Computed values

Within DFT-r2SCAN, Sr4GaRuO8 (Cmmm) (at 600 K) is found to have a phononic part of the thermal conductivity of 2.5 W/m·K, an isotopically pure κ_ph of 2.5 W/m·K, a lattice thermal conductivity κ_L for 100 nm grains of 2.2 W/m·K, a phonon thermal diffusivity of 0.86 mm²/s, a volumetric heat capacity at constant volume of 2.88 MJ/(m³ K) and a mode-heat-capacity-weighted average anharmonic linewidth as a percentage of frequency of 6.4.
Within DFT-r2SCAN, Sr2Mn2OSe2F2 (I4/mmm) (at 300 K) is found to have a phononic part of the thermal conductivity of 1.7 W/m·K, an isotopically pure κ_ph of 1.7 W/m·K, a lattice thermal conductivity κ_L for 100 nm grains of 1.5 W/m·K, a phonon thermal diffusivity of 0.80 mm²/s, a volumetric heat capacity at constant volume of 2.13 MJ/(m³ K) and a mode-heat-capacity-weighted average anharmonic linewidth as a percentage of frequency of 6.1.
Within DFT-r2SCAN, CuMgO6Se2 (No. 12) (at 300 K) is found to have a κ_lat (a axis) of 5.5 W/m·K, a lattice thermal conductivity along [010] of 12 W/m·K and a κ_ph ∥ c of 8.1 W/m·K.
Within DFT-r2SCAN, BaBiO6Sb (No. 163) (at 600 K) is found to have a phononic part of the thermal conductivity of 2.4 W/m·K, an isotopically pure κ_ph of 2.4 W/m·K, a lattice thermal conductivity κ_L for 100 nm grains of 2.0 W/m·K, a phonon thermal diffusivity of 1.0 mm²/s, a volumetric heat capacity at constant volume of 2.32 MJ/(m³ K) and a mode-heat-capacity-weighted average anharmonic linewidth as a percentage of frequency of 2.7.
CuPPtS2 (No. 36) (at 600 K) was studied in DFT-r2SCAN, where its κ_lat (a axis) equals 9.9 W/m·K, its lattice thermal conductivity along [010] equals 3.2 W/m·K and its κ_ph ∥ c equals 7.2 W/m·K.
orthorhombic As2Si (at 600 K) was studied in r2SCAN+rVV10, where its phononic part of the thermal conductivity equals 7.5 W/m·K, its isotopically pure κ_ph equals 7.6 W/m·K, its lattice thermal conductivity κ_L for 100 nm grains equals 4.9 W/m·K, its phonon thermal diffusivity equals 4.4 mm²/s, its volumetric heat capacity at constant volume equals 1.73 MJ/(m³ K) and its mode-heat-capacity-weighted average anharmonic linewidth as a percentage of frequency equals 1.1.
BaMn2O3 (No. 71) (at 300 K) was studied in r2SCAN+U, where its κ_lat (a axis) equals 4.2 W/m·K, its lattice thermal conductivity along [010] equals 5.6 W/m·K and its κ_ph ∥ c equals 4.7 W/m·K.
Within DFT-r2SCAN, Zr2NiRuBi2 (I-42d) (at 600 K) is found to have a phononic part of the thermal conductivity of 4.9 W/m·K, an isotopically pure κ_ph of 4.9 W/m·K, a lattice thermal conductivity κ_L for 100 nm grains of 3.5 W/m·K, a phonon thermal diffusivity of 2.5 mm²/s, a volumetric heat capacity at constant volume of 1.94 MJ/(m³ K) and a mode-heat-capacity-weighted average anharmonic linewidth as a percentage of frequency of 1.3.
Within DFT-r2SCAN, Dy2O2(SO4) (C2/c) (at 600 K) is found to have a κ_lat (a axis) of 1.5 W/m·K, a lattice thermal conductivity along [010] of 2.9 W/m·K and a κ_ph ∥ c of 2.6 W/m·K.
BaF4OTi (No. 57) (at 300 K) was studied in DFT-r2SCAN, where its κ_lat (a axis) equals 0.98 W/m·K, its lattice thermal conductivity along [010] equals 1.7 W/m·K and its κ_ph ∥ c equals 2.6 W/m·K.
Within DFT-r2SCAN, AlFO (No. 62) (at 600 K) is found to have a κ_lat (a axis) of 4.1 W/m·K, a lattice thermal conductivity along [010] of 3.5 W/m·K and a κ_ph ∥ c of 3.4 W/m·K.
Within r2SCAN+U, Sr6InCr(BO3)6 (R-3) (at 600 K) is found to have a κ_lat (a axis) of 1.5 W/m·K, a lattice thermal conductivity along [010] of 1.5 W/m·K and a κ_ph ∥ c of 1.8 W/m·K.